DFT results

compound; space group; system; method; remark; result
monoclinic HfO2; P2_1/c, no. 14; Al-Si pair (Al(Hf)–Si(Hf)); HSE06; some electrons of Al_Hf–Si_Hf(-3) may be the host's own; "metastable transition level above valence band (-2/-3) 5.07 eV; metastable transition level below conduction band (-2/-3) 0.62 eV"
AlN; -; C-vacancy pair (C(N)–V(Al)); r²SCAN; C_N–v_Al can rearrange into a lower defect; metastable transition level above valence band (-1/-2) 1.92 eV